Q: What does HSE06 + transition-state theory with a kT/h prefactor give for a regular O atom near the interface of Al2O3 on cation-terminated In0.5Ga0.5As(001) (0.8 Å into the amorphous Al2O3 from interface 2, the lower cation-terminated (001) face of In0.5Ga0.5As against Al2O3, total charge +1, reaction: H in a bond of the channel → H on the interface's O) (remark: one path at one site in one model; the bonds that change differ from those named; the products have a lower arrangement; not checked against measurements)?
A: The decadic logarithm of the ZPVE-corrected rate constant of the reverse reaction in s⁻¹ at 125 °C is 2.6 and the decadic logarithm of the ZPVE-corrected rate constant of the reverse reaction in s⁻¹ at 400 °C is 7.0.

Q: What does HISS + transition-state theory with a kT/h prefactor give for a •Si≡SiO2 dangling-bond center close to the interface between SiO$_2$ and (110)-oriented Si$_{0.75}$Ge$_{0.25}$ biaxially strained to Si (1.4 Å into the amorphous SiO2 from interface 1, total charge 0, reaction: Si• + H2S → Si-SH + H) (remark: one path at one site in one model; the bonds that change differ from those named; the released atom ends up bonded, not free; an end point may not be fully relaxed; more than one step, with one saddle converged; not checked against measurements)?
A: The decadic logarithm of the ZPVE-corrected rate constant of the reverse reaction in s⁻¹ at 125 °C is -7.0 and the decadic logarithm of the ZPVE-corrected rate constant of the reverse reaction in s⁻¹ at 400 °C is 1.4.

Q: What does r²SCAN + transition-state theory with a kT/h prefactor give for a regular silicon-silicon bond near the interface of SiO$_2$ with (001) silicon (structural model 3) (1.6 Å into the Si from interface 1, total charge 0, reaction: Si-Si + H2S → Si-SH + H-Si) (remark: one path at one site in one model; an end point may not be fully relaxed; more than one step, with one saddle converged; the products have a lower arrangement; not checked against measurements)?
A: The decadic logarithm of the ZPVE-corrected rate constant of the reverse reaction in s⁻¹ at 125 °C is 0.7 and the decadic logarithm of the ZPVE-corrected rate constant of the reverse reaction in s⁻¹ at 400 °C is 5.9.